trigonal Hf4Se3Te5 [No. 156], neutral native Se interstitial, pure-element reservoirs, 36-atom supercell by PBE+D3(BJ) -> energy of formation 1.59 eV
rutile-type RhO2, neutral H interstitial, supercell size: 24 atoms, chemical potential limit: O-rich by SevenNet-l3i5 (machine-learned potential) -> energy of formation -0.98 eV
tetragonal Mg4ZnO5 [No. 87], neutral vacant Mg site, pure-element reservoirs, 40-atom supercell by SevenNet-l3i5 (machine-learned potential) -> energy of formation 6.92 eV
orthorhombic BeGeCTe [No. 24], neutral vacant Te site, +3% biaxial strain in the (010) plane of the ordered structure, 32-atom supercell, referenced to the pure elements by DFT-PBE (remark: doubtful: it includes the strain energy of another functional's geometry) -> energy of formation -0.23 eV
monoclinic Hf3TaTi4Si8 [No. 6], neutral native Ta interstitial, pure-element reservoirs, 32-atom supercell by LAK (remark: doubtful: it includes the strain energy of another functional's geometry) -> energy of formation 6.59 eV
monoclinic AgCu3Ni2Sn2 [No. 6], neutral Sn on the Ni site (site 2 of 2), pure-element reservoirs, 32-atom supercell by DFT-PBEsol (remark: doubtful) -> energy of formation 1.46 eV
tetragonal MgRuSn4 [No. 140], neutral vacant Mg site, pure-element reservoirs, 24-atom supercell by DFT-r2SCAN (remark: doubtful) -> energy of formation 0.73 eV
trigonal Ga3AlN3As [No. 156], neutral vacant N site (site 3 of 3), pure-element reservoirs, 32-atom supercell by DFT-PBE -> energy of formation 1.10 eV
orthorhombic W3MoS8 [No. 25], neutral Mo on the W site (site 1 of 3), pure-element reservoirs, 24-atom supercell by PET-OMat-S (machine-learned potential) (remark: doubtful: it includes the strain energy of another functional's geometry) -> energy of formation -0.22 eV
TaMoS2Te2 [P-6m2], neutral Te vacancy, 24-atom cell, from the pure elements by DFT (LDA) (remark: doubtful: it includes the strain energy of another functional's geometry) -> energy of formation 0.91 eV
orthorhombic MgLa2GeO6 [No. 25], neutral vacant O site (site 1 of 5), pure-element reservoirs, 30-atom supercell by DFT-PBE -> energy of formation 3.54 eV
triclinic In5GaP4As2 [No. 1], neutral vacant As site (next to 4 In), pure-element reservoirs, 24-atom supercell by DFT-PBE (remark: doubtful: it includes the strain energy of another functional's geometry) -> energy of formation 1.97 eV
InGa2P3 [P63mc], neutral In vacancy, 36-atom cell, from the pure elements by MACE-MPA-0+D3(BJ) (machine-learned potential) -> energy of formation 2.57 eV
PtSe2, neutral Pt on the Se site in a sheet, supercell size: 36 atoms, chemical potential limit: Pt-rich by optB88-vdW (remark: doubtful: it includes the strain energy of another functional's geometry) -> energy of formation 1.58 eV
trigonal Mo4S3Se5 [No. 156], neutral vacant S site (site 1 of 3), pure-element reservoirs, 36-atom supercell by PET-OMAD-S (machine-learned potential) (remark: doubtful: it includes the strain energy of another functional's geometry) -> energy of formation 3.27 eV
cubic LiZnN [No. 216], neutral native N interstitial, pure-element reservoirs, 48-atom supercell by PBE+D3 (remark: doubtful: it includes the strain energy of another functional's geometry) -> energy of formation 2.76 eV